DFT results

CrOCl in Pmmn, compare: mixture by RPBE -> bandgap computed using the RPBE functional 0.71 eV [experiment: band gap = 2.8 eV (bulk)]
monoclinic GaBiO3 in #8, compare: mixture by RPBE -> bandgap computed using the RPBE functional 2.45 eV
orthorhombic LuPbO2F in #62, compare: mixture by RPBE -> bandgap computed using the RPBE functional 2.41 eV
Ra(N3)2 in C2/c, compare: mixture by RPBE -> bandgap computed using the RPBE functional 3.03 eV
tetragonal AlIr4RhSc2B2 in #127, compare: elements by RPBE -> bandgap computed using the RPBE functional 0.00 eV
trigonal CoMgIO6 in #149, compare: mixture by RPBE -> bandgap computed using the RPBE functional 1.05 eV
rhombohedral MgCN2 in #166, compare: mixture by RPBE -> bandgap computed using the RPBE functional 3.89 eV
trigonal Ta6Ni2C3S6 in #164, compare: mixture by RPBE -> bandgap computed using the RPBE functional 0.00 eV
hexagonal Ni2LaSbO6 in #176, compare: mixture by RPBE -> bandgap computed using the RPBE functional 1.76 eV
tetragonal ZrH2, compare: elements by RPBE -> bandgap computed using the RPBE functional 0.00 eV
cubic TlSc3B in #221, compare: mixture by RPBE -> bandgap computed using the RPBE functional 0.00 eV
monoclinic Be8K5Rb3O12 in #6, compare: mixture by RPBE -> bandgap computed using the RPBE functional 2.27 eV
monoclinic Na2Si3O7 in #15, compare: mixture by RPBE -> bandgap computed using the RPBE functional 4.61 eV
orthorhombic PtRh3Y2Si4 in #72, compare: mixture by RPBE -> bandgap computed using the RPBE functional 0.00 eV
cubic AuRb in #221, compare: elements by RPBE -> bandgap computed using the RPBE functional 0.87 eV
Na2WO4 in Fd-3m, compare: elements by RPBE -> bandgap computed using the RPBE functional 4.98 eV